Q: What does r2SCAN+rVV10 give for an F atom (bonded to 3 Co of the surface) of reacted MoF6 (split into F5Mo (on Co) and F (on Co)) on pristine cobalt (0001) substrate (adsorption density 1.19 nm⁻²) (remark: other products may be lower)?
A: The distance from F to the nearest surface Co atom is 1.98 Å, the largest F(adsorbate)–Co(surface) bond distance is 2.19 Å and the vertical offset Δz from the highest non-H atom of the pre-adsorption surface is 1.4 Å.